Calculated properties

Within DFT (r2SCAN), Co4NiSi5 (P4/m) is found to have a near-Fermi-level density of states (DOS, window half-width ≈ 0.2 eV) of 0.427 states/eV per atom, a DOS spin polarization near E_F of -17.00 % and a largest atomic spin magnetic moment of 0.419 μB.
BaSr3O8 (Fmmm) (-2% uniaxial strain along [001]) was studied in vdW-DF3-opt1, where its calculated band gap E_g equals 2.10 eV.
BaSrCa2P2O (I4mm) was studied in MACE-MPA-0+D3(BJ) (machine-learned potential), where its G_H equals 36.57 GPa, its E_VRH equals 91.27 GPa, its second-order elastic constant C11 equals 114.3 GPa, its second-order elastic constant C12 equals 36.37 GPa, its second-order elastic constant C13 equals 29.81 GPa and its second-order elastic constant C33 equals 122.5 GPa.
Ca3SeO6 (R-3) was studied in DFT (LDA), where its direction-averaged hole mass m_h (harmonic mean) equals 2.079 m₀.
Mg2AlBiO6 (R3) (-0.8% biaxial strain in the (0001) plane) was studied in DFT-PBEsol (remark: doubtful), where its direction-averaged hole mass m_h (harmonic mean) equals 2.201 m₀.
WNiCoCu (F-43m) was studied in DFT-PBEsol (remark: doubtful), where its net spin moment equals 0.25 μ_B/atom.
Within HSEsol, UIr2Ge2 (I4/mmm) (remark: not the ground state) is found to have a calculated band gap E_g of 0.00 eV.
Within SOGGA11, Sn2Pb2SSe3 (P3m1) is found to have a direction-averaged hole mass m_h (harmonic mean) of 0.207 m₀.
Within PET-OMat-S (machine-learned potential), Sn3Zn2Te5 (R-3m) is found to have a second-order elastic constant C44 of 13.17 GPa, a polycrystalline Poisson's ratio ν (Hill average) of 0.392, an aggregate compressional wave velocity V_P of 2.923 km/s, a v_t (polycrystal) of 1.234 km/s and a Debye temperature from elastic wave velocities of 135.1 K.
Within DFT-PBEsol, InAl2N2Sb (P3m1) is found to have a formation energy of -0.22 eV per atom.
In3BN2As2 (Cm) was studied in SevenNet-l3i5 (machine-learned potential) (remark: without LO-TO splitting), where its highest phonon wavenumber at q = 0 (without LO–TO splitting) equals 991 cm^-1.
TaMoRh8 (Cmmm) (+1% biaxial strain in the (001) plane) was studied in PET-OMat-S (machine-learned potential), where its volume equals 14.7 Å^3/atom.
Within TPSS, CaAgTe2 (P4/mmm) is found to have a near-Fermi-level density of states (DOS, window half-width ≈ 0.2 eV) of 0.507 states/eV per atom and an average Fermi velocity of 5.137 10⁵ m/s.
Within r2SCAN+D3(BJ), TiNb3S8 (P-3m1) (-2% biaxial strain in the (0001) plane) is found to have a lattice strain Δd/d_0 of the (0001) planes of 0.840 %.
Ga3InAlN5 (R3m) was studied in revTPSS (remark: doubtful), where its direction-averaged hole mass m_h (harmonic mean) equals 0.702 m₀.
Experimentally, unstrained ZrTe5 (Cmcm) has an optical gap of 0.07 eV (single crystal, sample B, sample-dependent absorption onset, optical conductivity). ZrTe5 (Cmcm) (-3% biaxial strain in the (001) plane, other dimensions held) was studied in vdW-DF-C09, where its calculated band gap E_g equals 0.00 eV.
Within SCAN+rVV10, ZrTiVN3 (P3m1) (-4.5% biaxial strain in the (11-20) plane, other dimensions held) is found to have a calculated band gap E_g of 0.00 eV.
Within HSE06+D3, C16H4F6P2O2 (P-1) is found to have a volume of 12.2 Å^3/atom.
Within DFT-PBEsol, CoNiV2Sb4 (P-31m) is found to have a volume of 17.8 Å^3/atom.
W3S4Se2 (P3m1) was studied in HSE06+D3(BJ), where its calculated band gap E_g equals 1.42 eV.
Within r2SCAN+rVV10, PtNi3Cu2 (P-3m1) is found to have a net spin moment of 0.39 μ_B/atom.
Within SCAN+rVV10, In2Al3AsP4 (R3m) is found to have a calculated band gap E_g of 1.08 eV.
Ba3Mg6Pt3Ag2Au (Fmm2) (+3% biaxial strain in the (010) plane) was studied in hybrid DFT (HSE06) (remark: doubtful: the average over energy may be far from the value at the Fermi level itself, and can even change the other way), where its near-Fermi-level density of states (DOS, window half-width ≈ 0.4 eV) equals 0.374 states/eV per atom.
Zn2In2As2SeS (Pm) (+1.12% shear strain between [100] and [010]) was studied in rSCAN, where its calculated band gap E_g equals 0.51 eV.
NbNi4Co (F-43m) was studied in GAM, where its volume equals 12.1 Å^3/atom.
Cu4MnTe4 (I-42m) was studied in SevenNet-0 (machine-learned potential), where its formation energy equals -0.11 eV per atom.
In3Ga2BSb6 (P3m1) was studied in DFT (r2SCAN), where its volume equals 30.3 Å^3/atom.
Sc2BiS (R-3m) was studied in vdW-DF3-opt1, where its calculated band gap E_g equals 0.00 eV.
LiY2RuO6 (C2/m) (at 20 GPa) was studied in DFT (r2SCAN), where its volume equals 10.0 Å^3/atom.
YBrClI (P-1) (-1% uniaxial strain along [010]) was studied in DFT (LDA) (remark: doubtful), where its direction-averaged hole mass m_h (harmonic mean) equals 3.954 m₀.
Within HSE06+BSE, Na3CrH6 (C2/m) (-1.5% biaxial strain in the (001) plane, other dimensions held) is found to have an exciton binding energy (lowest direct state) of 2.681 eV, an optical gap (lowest bright exciton) of 3.825 eV and a strong-absorption edge at α = 10 × 10⁴ cm⁻¹ of 3.695 eV.
Within DFT-PBEsol, Ti2TaC (P63/mmc) (at 10 GPa) is found to have a volume of 13.2 Å^3/atom.